Simulation summary

Task: estimate the transition-state theory on r2SCAN+rVV10 result for an isolated Cu adatom on Cu(111) with 0.25 ML of Pt substituted into the surface layer (remark: not checked against measurements; the added element's arrangement is assumed; only a scale, as the barrier is under 3 kT).
Answer: single-path hopping rate in the most favourable direction at 250 °C 2.2e+11 s⁻¹ and single-path hopping rate in the most favourable direction at 400 °C 3.7e+11 s⁻¹

Task: estimate the transition-state theory on RPBE with r2SCAN+rVV10's prefactor result for a single Mo adatom on W(110) with Ta in a quarter of its top layer (remark: not checked against measurements; the added element's arrangement is assumed).
Answer: single-path hopping rate in the most favourable direction at 25 °C 1.1e-10 s⁻¹, single-path hopping rate in the most favourable direction at 100 °C 3.4e-06 s⁻¹, single-path hopping rate in the most favourable direction at 250 °C 0.47 s⁻¹ and single-path hopping rate in the most favourable direction at 400 °C 330 s⁻¹

Q: What does transition-state theory on r2SCAN+rVV10 give for Rh/Mo(110) (single adatom) (remark: this method missed its lab check on barriers)?
A: The single-path hopping rate in the most favourable direction at 25 °C is 13 s⁻¹, the single-path hopping rate in the most favourable direction at 100 °C is 2300 s⁻¹, the single-path hopping rate in the most favourable direction at 250 °C is 800000 s⁻¹ and the single-path hopping rate in the most favourable direction at 400 °C is 2.1e+07 s⁻¹.

Task: estimate the transition-state theory on r2SCAN+rVV10 with PBEsol's prefactor result for Cu/Rh(111) (single adatom, 3% biaxial compression) (remark: not checked against measurements; the slab's magnetism may be an artefact; only a scale, as the barrier is under 3 kT).
Answer: single-path hopping rate in the most favourable direction at 250 °C 1.7e+11 s⁻¹ and single-path hopping rate in the most favourable direction at 400 °C 3e+11 s⁻¹